* CoLaMnP2 in I-4m2: BLYP N(E) within ~0.2 eV of E_F 0.711 states/eV per atom
* FeInMn2 in F-43m: r2SCAN meta-GGA (remark: not the ground state) N(E) within ~0.2 eV of E_F 0.978 states/eV per atom, Fermi-surface average of v_F 3.085 10⁵ m/s, spin polarization ratio near the Fermi energy -67.03 %, maximum atom-resolved spin moment 3.906 Bohr magnetons